Computed values

## tetragonal UNi2P2 (space group I4/mmm, tetragonal)
PBEsol results
spin polarisation near the Fermi level: 38.69 %
largest spin moment on one atom: 1.353 μB

## rhombohedral InGa6N7 (space group R3m, rhombohedral), ε = -1.5% along [1-100], all other strain components zero
PBEsol results
mean electron mass: 0.13 m_e

## monoclinic Ag2CdPbO4 (space group P2/m, monoclinic)
MACE-MPA-0 (machine-learned potential) results
volume: 14.7 Å³/atom

## tetragonal ZrPtGe2 (space group P4/nmm, tetragonal)
PBEsol results
volume: 17.0 Å³/atom

## Ag5Cu3 (space group P2/m), +1.6% biaxial strain in the (001) plane
HISS results
density of states within about 0.2 eV of the Fermi level: 0.240 states/eV per atom

## CsCl-type AgCd, +2.25% biaxial (001) strain at constant perpendicular cell length
r2SCAN results
remark: without LO-TO splitting
top optical phonon: 115 cm-1

## rhombohedral TaMo2Ni (space group R-3m, rhombohedral)
PET-OMat-S (machine-learned potential) results
elastic constant C11: 193.6 GPa
elastic constant C12: 298.8 GPa
elastic constant C13: 114.9 GPa
elastic constant C33: 357.5 GPa
elastic constant C44: -120.5 GPa

## orthorhombic NbNiSi3 (space group Cmmm, orthorhombic), +0.8% uniaxial deformation along [001]
vdW-DF3-opt2 results
density of states within about 0.2 eV of the Fermi level: 0.501 states/eV per atom

## triclinic ordered AuBTe0.25S0.25Se1.5 (space group P1, triclinic)
PBEsol results
remark: doubtful: the gap is so narrow that the bands may be inverted
mean electron mass: 0.22 m_e

## cubic Lu4NO3 (space group Pm-3m, cubic)
vdW-DF-C09 results
density of states within about 0.2 eV of the Fermi level: 0.298 states/eV per atom
shear modulus (Hill average): 105.3 GPa
Young's modulus (Hill average): 262.1 GPa
elastic constant C11: 390.8 GPa
elastic constant C12: 61.69 GPa
elastic constant C44: 77.43 GPa

## monoclinic ordered Zn0.5Cd0.5GePAs (space group C2, monoclinic), applied [010]–[100] shear of +3%
PBEsol results
hole mass (harmonic mean over directions): 0.092 m_e
energy relative to the unstrained cell: 3.188 meV/atom
shear stress: 1.527 GPa

## Ge2Bi2Se5, nanosheet, in-plane strain: -0.5%, biaxial
mTASK results
calculated band gap: 1.31 eV

## trigonal MgCdZn4S6 (space group P3m1, trigonal)
PBEsol results
bulk modulus: 70 GPa

## trigonal LaBiCu2O4 (space group P-3m1, trigonal), at the lattice parameters of LaYCu2O4
HSE06 results
calculated smallest direct gap: 3.417 eV
shear modulus (Hill average): 19.40 GPa
Young's modulus (Hill average): 55.58 GPa
elastic constant C11: 184.1 GPa
elastic constant C12: 98.32 GPa
elastic constant C13: 109.9 GPa

## monoclinic IrCo4 (space group C2/m, monoclinic)
r2SCAN results
density of states within about 0.2 eV of the Fermi level: 0.936 states/eV per atom
spin polarisation near the Fermi level: -58.47 %
largest spin moment on one atom: 1.906 μB

## C8H7BrO2 (space group P-1), at 8 GPa
PET-OMat-S+D3(BJ) (machine-learned potential) results
remark: without LO-TO splitting
top optical phonon: 3212 cm-1

## trigonal LiScSe2 (space group P3m1, trigonal)
r2SCAN results
energy of formation: -1.81 eV/atom

## orthorhombic ordered InTe0.5S0.5 (space group Ima2, orthorhombic)
r2SCAN results
longest distance from In to its first shell of neighbours: 4.258 Å

## rhombohedral La3InTe6 (space group R3m, rhombohedral)
r2SCAN+D3(BJ) results
hole mass (harmonic mean over directions): 1.030 m_e

## tetragonal CoIn3Ni4 (space group P4/mmm, tetragonal)
r2SCAN results
volume: 14.2 Å³/atom

## orthorhombic Hf2CoAl3 (space group Cmmm, orthorhombic)
MACE-MPA-0 (machine-learned potential) results
volume: 16.6 Å³/atom

## C14H24Si2 (space group C2/m), at 0.5 GPa
HISS results
calculated band gap: 6.02 eV

## monoclinic AgNCO (space group P21/m, monoclinic), at 1.5 GPa
HSE06+D3 results
calculated smallest direct gap: 4.642 eV

## CaSnS2 (space group Fd-3m)
PET-OMat-S+D3(BJ) (machine-learned potential) results
bulk modulus: 58 GPa